First-principles data

## Cl-terminated Si(001)-(2×1), reaction BH3(g) + Cl* → BH2* + HCl(g) (exchange with a surface group; the two bonds swap partners) at a surface Si atom, 2.36 nm² supercell
r2SCAN+rVV10 results
outward dipole moment of the cell at the transition state relative to the unreacted surface: 0.07 e Å
q<sub>Hirshfeld</sub>(reacting Si) at the TS: 0.07 e
q<sub>Hirshfeld</sub>(reacting Cl) at the TS: -0.18 e
q<sub>Hirshfeld</sub>(reacting B) at the TS: -0.03 e
q<sub>Hirshfeld</sub>(reacting H) at the TS: 0.02 e
change in outward dipole moment per cell from the pre-reaction to the post-reaction surface (any gaseous product removed): 0.06 e Å

## hydroxylated monoclinic ZrO2(-111), with 4.5 bridging OH per nm², reaction [C5H7O2]* + MoO2Cl2 → Cl* + [C5H7O2]MoO2Cl* at a full inhibitor layer of acetylacetone (enol) (bound by Hacac + OH* → C5H7O2* + H2O; 3.0 per nm²), 1.33 nm² cell
r2SCAN+rVV10 results
remark: an unconfirmed saddle
Bader charge of the reacting Zr atom at the transition state: 2.65 e
Bader charge of the reacting O atom at the transition state: -1.23 e
Bader charge of the reacting Mo atom at the transition state: 2.62 e
Bader charge of the reacting Cl atom at the transition state: -0.66 e

## gas-phase negative ion formation via e⁻ + BF<sub>2</sub>(OH) → BF(OH)⁻ + F
B2GP-PLYP-D3(BJ)//ωB97X-D3(BJ) results
remark: not checked against measurements
thermodynamic threshold (T = 0 K): 6.53 eV

## gas-phase dissociation PMe⁺ → P + CH3⁺
ωB97M-V//ωB97X-D3(BJ) results
remark: not checked against measurements
dissociation energy (T = 0 K): 3.86 eV

## alpha-quartz SiO2 (space group P3221), S on O's site next to interstitial F, charge -1
r²SCAN results
remark: such values missed their lab check
initial-state O 1s BE shift vs. pristine bulk (one atom, 4.3 Å from defect center): -0.77 eV
initial-state O 1s BE shift vs. pristine bulk (one atom, 4.8 Å from defect center): -0.72 eV

## the reaction Rh(acac)(CO)2* → Rh(CO)2* + acac* on Rh(111) precovered with 10.2 H per nm², 1.57 nm² cell, acac: acetylacetonate
harmonic transition-state theory on r2SCAN+rVV10//rev-vdW-DF2 results
remark: the same calculation in rev-vdW-DF2 missed its lab check on clean surfaces' barriers; the barrier may be too high, as the path starts above the reactants' lowest state; the slab's lower magnetic state isn't used; may be too fast, as any rise to the separated fragments isn't counted
log10 of the forward rate constant in s⁻¹ at 200 °C: -1.3
log10 of the forward rate constant in s⁻¹ at 300 °C: 1.2
log10 of the forward rate constant in s⁻¹ at 400 °C: 3.0
log10 of the reactive sticking coefficient at 300 °C, neglecting site blocking by the layer: 0.0

## aminated monoclinic HfO<sub>2</sub>(001), with 3.8 bridging NH<sub>2</sub> and 3.8 bridging OH per nm², etch step *Hf + *OH + HF(g) → *Hf-F + H2O(g) (HF turning OH into H2O), 1.06 nm² surface cell
r2SCAN+rVV10 results
remark: the surface is metastable, as it has a lower form
ΔE<sub>ZPE</sub> for the barrier measured from the adsorbed state: -0.07 eV
ZPE(TS) − ZPE(separated reactants): 0.02 eV
ZPE correction to the adsorption energy before reaction: 0.08 eV

## Si<sub>0.5</sub>Ge<sub>0.5</sub>(100)-(2×1), each dimer atom carrying one H, after 0.8 HCl per nm² have adsorbed, reaction HCl(g) → HCl(surface, split or whole), 1.23 nm² surface cell
r2SCAN+rVV10 results
remark: this method missed its lab check on metals; a rebuilt layer, which a real surface needn't reach; one random arrangement of the alloy
avg. reaction energy, zero to current coverage: -0.99 eV

## Σ61 (650)[001] symmetric tilt grain boundary in fcc Ir
r2SCAN + Landauer transport results
remark: this method missed its lab check; may not be converged
RA: 0.247 fΩ m²
⟨R⟩, average electron reflection probability: 33.3 %
area-normalised Landauer conductance, G/A: 1.349 ×10¹⁵ S/m²

## Ta(HN(CH3)2)N adsorbed on N-terminated ε-TaN(10-11)
rev-vdW-DF2 results
minimum adsorbate–surface Ta–N distance: 2.18 Å
shortest adsorbate-surface Ta-Ta bond length: 2.67 Å
minimum adsorbate–surface N–Ta distance: 2.06 Å
maximum Ta–N bond distance in the adsorbate: 2.27 Å
C–N bond length in the adsorbate: 1.48 Å

## Si-O bond-breaking step in wet etching of low-k OSG (modeled by the Si(OSiH<sub>3</sub>)(CH<sub>3</sub>)<sub>2</sub>-OSiH<sub>3</sub> cluster) by HF plus H<sub>3</sub>O⁺ in water, with 3 extra waters treated explicitly, 1 mol L⁻¹ preassembled etchant, direct pathway involving no adduct
ωB97M-V/C-PCM//B3LYP-D4 results
remark: this method missed its lab check
G(reactant complex) − G(separated reactants) at 25 °C: 34.8 kJ mol⁻¹
free energy of activation for Si–F bond formation with Si–O bond cleavage and 3 hydrogen transfers at 25 °C, measured from the isolated reactants: 87.6 kJ mol⁻¹
product-complex free energy at 25 °C, referenced to the free reactants: 14.6 kJ mol⁻¹

## YNi<sub>4</sub>Si (space group Cmmm), r2SCAN-relaxed structure, c < a < b
GGA-PBEsol results
G/A (ballistic) across (111): 0.670 ×10¹⁵ S/m²